DFT results

1. trigonal Sc<sub>6</sub>Sn<sub>2</sub>O (#164), neutral H interstitial, 27-atom supercell, elemental reference states: DFT-r2SCAN ΔE<sub>f</sub> -0.71 eV
2. orthorhombic Sc<sub>5</sub>Co<sub>2</sub>Au (#69), neutral Co vacancy defect (site 2 of 2), 32-atom supercell, elemental reference states: PET-OMat-S (machine-learned potential) ΔE<sub>f</sub> 1.33 eV
3. triclinic manganese thiochromite (#2), neutral Mn interstitial, 28-atom supercell, elemental reference states: DFT-PBEsol ΔE<sub>f</sub> 0.56 eV
4. monoclinic Zr<sub>4</sub>Mo<sub>4</sub>CN<sub>7</sub> (#6), neutral Mo vacancy defect (site 3 of 4), 32-atom supercell, elemental reference states: DFT-r2SCAN ΔE<sub>f</sub> 0.97 eV
5. triclinic Hf<sub>2</sub>Ta<sub>3</sub>Mo<sub>3</sub>C<sub>8</sub> (#1), neutral Mo-on-Ta antisite defect (site 2 of 3), 32-atom supercell, elemental reference states: DFT (LDA) (remark: doubtful: it includes the strain energy of another functional's geometry) ΔE<sub>f</sub> 1.61 eV
6. CoPt6Sn (P4/mmm), neutral Co-on-Sn antisite, 32-atom cell, from the pure elements: r2SCAN+rVV10 (remark: doubtful: it includes the strain energy of another functional's geometry) ΔE<sub>f</sub> 1.39 eV
7. Sr3Mg2 (P4/mmm), neutral Sr vacancy (site 3 of 4), 40-atom cell, Mg-rich: DFT-r2SCAN ΔE<sub>f</sub> 1.56 eV
8. Ca4Al3Si (Pmm2), neutral H interstitial, 32-atom cell, from the pure elements: DFT-r2SCAN ΔE<sub>f</sub> -0.55 eV
9. CdZnTe2 (P3m1), neutral Te-on-Zn antisite, 36-atom cell, from the pure elements: r2SCAN+rVV10+SOC (remark: doubtful: it includes the strain energy of another functional's geometry) ΔE<sub>f</sub> 2.47 eV
10. Ti2AlC (R-3m), neutral Al-on-Ti antisite, 28-atom cell, from the pure elements: DFT-PBEsol ΔE<sub>f</sub> 1.69 eV
11. monoclinic Pt<sub>2</sub>SnSb<sub>3</sub> (#6), neutral Pt vacancy defect (next to 4 Sb and 2 Sn), 24-atom supercell, elemental reference states: DFT (LDA) (remark: doubtful: it includes the strain energy of another functional's geometry) ΔE<sub>f</sub> 2.72 eV
12. InAlPAs (Pmm2), neutral Al vacancy (next to 4 As), 32-atom cell, from the pure elements: SevenNet-l3i5 (machine-learned potential) ΔE<sub>f</sub> 2.39 eV
13. monoclinic Ba<sub>4</sub>Au<sub>5</sub>Ge<sub>3</sub> (#8), neutral Ge vacancy defect (next to 3 Au and 1 Ge), 36-atom supercell, elemental reference states: PET-OMat-S (machine-learned potential) ΔE<sub>f</sub> 1.08 eV
14. tetragonal CaY<sub>2</sub>SnN (#123), neutral Ca-on-Y antisite defect, 30-atom supercell, elemental reference states: TM (remark: doubtful: it includes the strain energy of another functional's geometry) ΔE<sub>f</sub> 0.19 eV
15. HfRh2Ga (P4/mmm), neutral N interstitial, 32-atom cell, from the pure elements: DFT-r2SCAN ΔE<sub>f</sub> 0.37 eV
16. Au2Ag2SnBi (I4mm), neutral Sn-on-Bi antisite, 30-atom cell, from the pure elements: DFT-PBEsol ΔE<sub>f</sub> -0.30 eV